According to WC, the point defect C_N^{×} in Ta4CN in P-3m1, no. 164 (24-atom cell) has an average DOS within approximately ±0.4 eV of the Fermi level of 0.330 states/eV per atom. At the DFT-PBE level, FeNiAs4 in R-3m shows an average DOS within approximately ±0.4 eV of the Fermi level of 0.578 states/eV per atom. At the DFT-r2SCAN level, the point defect Zn_Co in fluorite-type cobalt disilicide (1 in 8) shows an average DOS within approximately ±0.4 eV of the Fermi level of 0.226 states/eV per atom. At the DFT-PBEsol level, the point defect V_Ta^{×} in L12 Ir3Ta (32-atom cell) shows an average DOS within approximately ±0.4 eV of the Fermi level of 0.638 states/eV per atom. At the DFT-PBE level, a neutral Si-on-Ge antisite (next to 3 Si and 1 Sn) in SnSiGe2 in R3m (28-atom cell) shows an average DOS within approximately ±0.4 eV of the Fermi level of 0.075 states/eV per atom. At the DFT-PBE level, a neutral Si vacancy (site 3 of 3) in W3MoSi8 in Immm (36-atom cell) shows an average DOS within approximately ±0.4 eV of the Fermi level of 0.297 states/eV per atom. At the DFT-PBEsol level, the point defect B_C in Nb2CAs MAX phase in P63/mmc, no. 194 (12.5% B) shows an average DOS within approximately ±0.4 eV of the Fermi level of 0.338 states/eV per atom. According to DFT-PBE, the point defect B_C (site 3 of 4) in Si2CGe in P3m1, no. 156 (1 in 12) has an average DOS within approximately ±0.4 eV of the Fermi level of 0.158 states/eV per atom. According to PBE+D3(BJ), the point defect Pt_Ti^{×} in PtTiS4 in P-3m1, no. 164 (24-atom cell) (remark: doubtful: the average over energy may be far from the value at the Fermi level itself, and can even change the other way) has an average DOS within approximately ±0.4 eV of the Fermi level of 0.188 states/eV per atom. According to DFT-PBEsol, the point defect V_C^{×} (site 2 of 3) in ordered Hf0.8Ti0.2C in R-3m, no. 166 (40-atom cell) has an average DOS within approximately ±0.4 eV of the Fermi level of 0.182 states/eV per atom. At the DFT-r2SCAN level, a neutral Ge-on-Si antisite in Si4Ge3C in P-42m (under -3% of biaxial strain in the (001) plane, 32-atom cell) shows an average DOS within approximately ±0.4 eV of the Fermi level of 0.071 states/eV per atom. At the WC level, body-centered cubic vanadium shows an average DOS within approximately ±0.4 eV of the Fermi level of 1.563 states/eV per atom. According to DFT (LDA), Al2Zr5C3 in R-3m, no. 166 has an average DOS within approximately ±0.4 eV of the Fermi level of 0.348 states/eV per atom. At the DFT-r2SCAN level, the point defect Ge_Al (site 2 of 2) in ordered Ga0.25Al0.75As in P-3m1, no. 164 (1 in 12) shows an average DOS within approximately ±0.4 eV of the Fermi level of 0.274 states/eV per atom. According to DFT (LDA), Mg4CoO5 in Immm, no. 71 (remark: doubtful) has an average DOS within approximately ±0.4 eV of the Fermi level of 0.304 states/eV per atom and a spin polarization near EF of -86.62 %. At the DFT-PBE level, Nb2TaTiC2 in P3m1, no. 156 shows an average DOS within approximately ±0.4 eV of the Fermi level of 0.589 states/eV per atom. According to DFT-r2SCAN, PtPd3As8 in R-3, no. 148 has an average DOS within approximately ±0.4 eV of the Fermi level of 0.164 states/eV per atom and a mixing energy relative to PtAs2 and PdAs2 in the Pa-3 structure of 0.806 meV atom⁻¹. According to DFT-PBEsol, CuAl2 in P-3m1, no. 164 has an average DOS within approximately ±0.4 eV of the Fermi level of 0.272 states/eV per atom. According to r²SCAN+rVV10, Cr2ReMoO12 in Pm (remark: doubtful) has an average DOS within approximately ±0.4 eV of the Fermi level of 0.149 states/eV per atom. According to DFT-PBEsol, YMg4Ca in F-43m, no. 216 has an average DOS within approximately ±0.4 eV of the Fermi level of 0.813 states/eV per atom. According to DFT-r2SCAN, Al9Fe2Ba in P6/mmm, no. 191 (remark: doubtful) has an average DOS within approximately ±0.4 eV of the Fermi level of 0.512 states/eV per atom. At the DFT (LDA) level, Cl substituting for S in orthorhombic PdS2 in Pbca (1 in 16) shows an average DOS within approximately ±0.4 eV of the Fermi level of 0.290 states/eV per atom. At the PBE+D3(BJ) level, the point defect V_Nb^{×} (next to 6 Se) in ordered NbS0.5Se1.5 in P3m1, no. 156 (24-atom cell) shows an average DOS within approximately ±0.4 eV of the Fermi level of 0.589 states/eV per atom. At the DFT (LDA) level, WNbS3Se in P3m1, no. 156 (under +2% of biaxial strain in the (0001) plane) (remark: doubtful) shows an average DOS within approximately ±0.4 eV of the Fermi level of 0.376 states/eV per atom. At the DFT (LDA) level, VTa2N3 in P-6, no. 174 (under -2.25% of biaxial strain in the (0001) plane) (remark: doubtful) shows an average DOS within approximately ±0.4 eV of the Fermi level of 0.196 states/eV per atom. According to DFT-PBEsol, actinium nitride (AcN) in P63mc, no. 186 has an average DOS within approximately ±0.4 eV of the Fermi level of 0.109 states/eV per atom. At the DFT-PBE level, ordered Hf0.5Ti0.5Si in P21/m, no. 11 shows an average DOS within approximately ±0.4 eV of the Fermi level of 0.369 states/eV per atom. According to DFT-r2SCAN, Ti5Hf2N7 in P-1, no. 2 has an average DOS within approximately ±0.4 eV of the Fermi level of 0.384 states/eV per atom. According to DFT-PBE, CrMo2TaN4 in P-6m2, no. 187 has an average DOS within approximately ±0.4 eV of the Fermi level of 0.470 states/eV per atom. At the DFT (LDA) level, NiMnP in Pnma, no. 62 shows an average DOS within approximately ±0.4 eV of the Fermi level of 0.740 states/eV per atom, a spin polarization near EF of -37.23 % and a highest spin moment of any atom of 1.704 μB. According to DFT-PBEsol, the point defect Si_Al (site 3 of 4) in Al7Cu in C2/m, no. 12 (under -3.6% of biaxial strain in the (001) plane ({111} on the underlying cubic axes), 14.3% Si) has an average DOS within approximately ±0.4 eV of the Fermi level of 0.365 states/eV per atom. According to DFT (LDA), the point defect V_Mg^{×} (6-fold site) in hexagonal Laves phase Mg2Ca (36-atom cell) has an average DOS within approximately ±0.4 eV of the Fermi level of 0.702 states/eV per atom.